GeSi13 (Cm), Ga substituting for Si (site 7 of 7), 1 in 65 by hybrid DFT (HSE06) -> calculated largest spacing between adjacent energy levels near the Fermi level 0.809 eV, calculated highest occupied to lowest unoccupied eigenvalue gap 0.000 eV